crystal & symmetry & functional & remark & dissociative chemisorption energy of H2O with fragments on neighbouring sites at the RPBE level [eV] \\
\hline
(20-1) Co3Ge4 surface & C2/m & RPBE & on (20−1), next to Ge & 0.29 \\
(010) Sc3ZrP4 surface & Cmmm & RPBE & on the ScP side of (010), O next to Sc, H to P & 0.15 \\
(0001) Ti3Pt2C2 surface & R-3m & RPBE & on (0001), O next to Pt, H to Pt and Ti & 1.15 \\
(0001) Mn2FeN3 surface & P63/mmc & RPBE & on (0001), O next to Mn, H to N & -0.21 \\